Computed values

Sb4GaNAs4 in I-4 was studied in DFT-r2SCAN, where its lowest optical phonon frequency at Γ (imaginary shown as negative) equals 56.55 cm^-1.
Within DFT-r2SCAN, Sr4AsBiO in I4mm is found to have a lowest optical phonon frequency at Γ (imaginary shown as negative) of 62.10 cm^-1.
Y2PBi in P4/nmm was studied in DFT-PBEsol, where its lowest optical phonon frequency at Γ (imaginary shown as negative) equals -26.80 cm^-1.
Within DFT-r2SCAN, tetragonal HfO2 (remark: doubtful: two programs disagree under PBEsol) is found to have a lowest optical phonon frequency at Γ (imaginary shown as negative) of 59.72 cm^-1.
V2Ru in P4/mmm was studied in DFT-PBEsol, where its lowest optical phonon frequency at Γ (imaginary shown as negative) equals 100.4 cm^-1.
Within DFT-r2SCAN, Mo3WN2 in Pmm2 (uniaxial strain ε = +1% along [001]) is found to have a lowest optical phonon frequency at Γ (imaginary shown as negative) of 127.9 cm^-1.
ZrTiPd in P4/mmm was studied in DFT-HSE06, where its lowest optical phonon frequency at Γ (imaginary shown as negative) equals 80.45 cm^-1.
CsCuAlF6 in C2 was studied in DFT-HSE06, where its lowest optical phonon frequency at Γ (imaginary shown as negative) equals 56.09 cm^-1.
Within PET-OMAD-S (machine-learned potential), MoNi3 in Pm-3n is found to have a lowest optical phonon frequency at Γ (imaginary shown as negative) of 88.06 cm^-1.
Within DFT-r2SCAN, Ag2GeTeO6 in R3 is found to have a lowest optical phonon frequency at Γ (imaginary shown as negative) of 79.15 cm^-1.
VCu2 in Immm was studied in DFT-r2SCAN, where its lowest optical phonon frequency at Γ (imaginary shown as negative) equals 130.4 cm^-1.
Within DFT-PBEsol, CdIn2SiN4 in I-42m is found to have a lowest optical phonon frequency at Γ (imaginary shown as negative) of 117.1 cm^-1.